Task: estimate the r²SCAN result for As1 B1 in F-43m (under [221] uniaxial tensile stress).
Answer: transverse strain (along [1-10], at 15% tensile strain) -0.3 %, transverse strain (along [1-10], at 17.5% tensile strain) -0.3 % and transverse strain (along [1-10], at 20% tensile strain) -0.4 %

Task: estimate the HISS result for the Vac_Ga–Zr_Ga center in β-Ga₂O₃ in C2/m (on the 4-fold O-coordinated Ga site (mean Ga–O 1.84 Å) and the 6-fold O-coordinated Ga site (mean Ga–O 2.00 Å), magnetic moment 1 μB in the -1 charge state and 0 μB in the -2 state, metastable configuration for charges -1 and -2) (remark: one charge is never the lowest (negative U); such values missed their lab check).
Answer: vertical emission energy if radiative (electron capture at charge -1) 1.19 eV and vertical photoionization energy (electron release from charge -2) 4.00 eV

Task: estimate the HSE result for the point defect Si_Al in θ-Al₂O₃ in C2/m (charge 0, spin 1/2, on the Al site with 4 O at a mean 1.77 Å, about C1 symmetry, nucleus: Al with 6 O at 1.86 to 2.00 Å, 3.29 Å from the atom with the most spin) (remark: this charge is never the stable one; the isotropic part lacks core polarization).
Answer: principal ²⁷Al hyperfine value (smallest in size) 45.3 MHz, principal ²⁷Al hyperfine value (middle in size) 45.3 MHz and principal ²⁷Al hyperfine value (largest in size) 51.9 MHz

Task: estimate the PBEsol on HSE06 geometries result for the Oᵢ–Te_Si center in diamond cubic Si (charge +1, spin 1/2, about Cs symmetry, nucleus: Si with 4 Si at 2.35 to 2.36 Å, 5.78 Å from the atom with the most spin, mean of 2 alike) (remark: probably depends on the cell's size; the isotropic part lacks core polarization).
Answer: isotropic ²⁹Si hyperfine coupling a -23.7 MHz and axial ²⁹Si hyperfine coupling b (A∥ = a + 2b) -0.32 MHz

Task: estimate the DLPNO-CCSD(T)/CBS//B3LYP-D4 plus ωB97M-V/SMD solvation result for aqueous HF₂⁻ etching of the Si–Si bond in SiF₃-SiH₂PH₂, a cluster model of P-doped Si (plus 3 explicit H2O, etchant conc. 1 M, proceeding associatively) (remark: this method missed its lab check; no saddle was found, so a constrained structure stands in for it).
Answer: Gibbs energy of the first transition state relative to the separated reactants (Si-F forms, 25 °C) 30.3 kJ/mol

Task: estimate the optB88-vdW//rev-vdW-DF2 result for the reaction of adsorbed Mo(NH₃)I₃ to form adsorbed Mo(NH₂)(HI)I₂ at the molybdenum/nitrogen-terminated (001) face of beta-phase Mo₂N (remark: this method puts whole depositions too far uphill; close to its periodic image, so may depend on the cell's size).
Answer: reaction energy (each species adsorbed separately) 0.88 eV

Task: estimate the r2SCAN+rVV10//rev-vdW-DF2 result for the elementary step Rh(CH₂CHCH₂)₃* → Rh(CH₂CHCH₂)₂(CH₂CHCH)* + H* on CO-covered Rh(211) with 7.3 preadsorbed CO per nm² (1.78 nm² of surface per periodic cell) (remark: the same calculation in rev-vdW-DF2 missed its lab check on clean surfaces' barriers; an adsorbed state may be short-lived; the barrier may be too high, as the path starts above the reactants' lowest state; the slab's lower magnetic state isn't used).
Answer: activation barrier from the adsorbed reactant 0.82 eV

Q: What does rev-vdW-DF2 give for the band of the symmetric C-H stretch of CH3 bonded to C (one mode per cell) at the reacting site after the step Ru(EtCp)2 → C14H17Ru* + H* (Ru(EtCp)2 dissociates at a C-H bond of an ethyl's CH3) on O/Ir(111) at θ = 1/4 ML, fcc hollow sites, (2×2) (cell covering 1.0 square nanometres) (remark: such values missed their lab check in r2SCAN+rVV10; the product may have lower forms)?
A: The harmonic wavenumber is 2931 cm-1.

Q: What does RPBE//rev-vdW-DF2 give for the reaction MoCp2* + O* → Mo(cyclo[CCHCHCHCH])(Cp)* + OH* on Mo(111) (remark: this method puts whole depositions too far uphill; an adsorbate's ring lies on the surface, and has nearly left its metal)?
A: The reaction energy (each species adsorbed separately) is 0.02 eV.

Task: estimate the r²SCAN result for the point defect Co_B in Al7 B1 N8 in Cm (ordered phase of the alloy).
Answer: unpaired electrons (charge +2) 0.0, unpaired electrons (charge +1) 5, unpaired electrons (charge 0) 4, unpaired electrons (charge -1) 3, unpaired electrons (charge -2) 2 and local moment on the Co atom (charge +1, in its PAW sphere) 3.01 μB

Task: estimate the detailed balance with unit sticking on rev-vdW-DF2 result for CH₃Br adsorbed on the (131) surface of C54-phase TiSi₂ with mixed Si/Ti termination (lattice parameters a < b < c) (remark: this method missed its lab check on binding energies).
Answer: log10 of the desorption rate constant in s⁻¹ (200 °C) 5.3, log10 of the desorption rate constant in s⁻¹ (300 °C) 7.0 and log10 of the desorption rate constant in s⁻¹ (400 °C) 8.1

Task: estimate the r²SCAN result for an O atom (of a hydroxyl; neighbours Ga at 1.88 Å (which has 5 O), Ga at 1.98 Å (5 O); H at 0.969 Å; 0.97 Å from the defect) at interstitial H (charge -1; as a hydroxyl; nearest metals Ga at 2.3 Å, Ga at 2.3 Å, Zn at 2.8 Å, Zn at 3.0 Å and In at 3.0 Å) in amorphous In-Ga-Zn oxide (In:Ga:Zn = 1:2:1) (remark: such values missed their lab check; a learned potential made the glass; metals trap two of the electrons, and in HSE06 such forms are almost never as stable as charge +1; includes a lasting rearrangement of the glass; the sign means little, as η is near 1).
Answer: quadrupole coupling C_Q of ¹⁷O 6.63 MHz and field-gradient asymmetry η 0.86